Compound, System, Theory, Remark, Result
gaseous Zn(nPr)Cl, -, PBE0-D3(BJ), -, "Zn-C bond distance, center to ligand 1.927 Å; Zn-Cl bond distance, center to ligand 2.095 Å; q_IAO of the central Zn 1.20 e; q(Zn) of the central atom from Bader analysis 0.91 e"
gaseous Ni(dmap)2⁺, "doublet, cation of: bis(1-dimethylamino-2-propoxo)nickel", ωB97X-D3(BJ), -, Hirshfeld atomic charge of Ni 0.36 e; Hirshfeld charge on each 1-dimethylamino-2-propoxo ligand 0.32 e; Hirshfeld spin density on Ni 0.70; Hirshfeld spin population on each 1-dimethylamino-2-propoxo ligand 0.15
rutile TiO2, "(110) film strained 50% of the way to the lattice of RhO2, space group Cmm2, the ideal rutile cell's axes a ≤ b, single domain at 0 K and fixed strain", DFT (LDA), "the same calculation in r2SCAN+rVV10 missed its lab check; functionals disagree on how polar it is; the cell is polar, so this may be a frozen ferroelectric's response; its symmetry isn't settled; undoped rutile TiO2 comes out much too soft", mean zero-frequency dielectric permittivity ε(0) 2530; static relative permittivity along the film normal 456; static dielectric constant along a 330; static dielectric constant along b 330; static dielectric tensor component εcc 6940
zincite (ZnO), "F-vacancy pair (F_{O}–V_{O}), charge +1, Cs symmetry, atom: the defect's F, with 4 Zn as neighbours", HSE06 at r2SCAN's lattice, -, Einstein frequency along the stiffest axis (all other atoms fixed) 265 cm-1